{"formula": "Li2Ba2BiSb", "sg": "Imma, No. 74", "case": "+2% biaxial strain in (001), no Poisson relaxation", "xc": "MACE-MPA-0 (machine-learned potential)", "energy relative to the unstrained cell [meV/atom]": 5.455, "mean in-plane stress, positive in tension [GPa]": 1.300}
{"formula": "LaCN2Cl", "sg": "P21/m", "case": "-1.2% biaxial strain in the (001) plane", "xc": "revTPSS", "energy relative to the unstrained cell [meV/atom]": 3.118, "mean in-plane stress, positive in tension [GPa]": -2.483}
{"formula": "Ba2SnTiO6", "sg": "Fm-3m", "case": "-1.5% uniaxial strain along [110]", "xc": "rigid-ion Morse (force field)", "energy relative to the unstrained cell [meV/atom]": 2.277, "uniaxial stress, positive in tension [GPa]": -3.671}
{"formula": "HfS2Br2", "sg": "C2/m, No. 12", "case": "+4.5% biaxial strain in (001), no Poisson relaxation", "xc": "r2SCAN+D3(BJ)", "remark": "doubtful: two programs disagree under rev-vdW-DF2", "energy relative to the unstrained cell [meV/atom]": 29.29}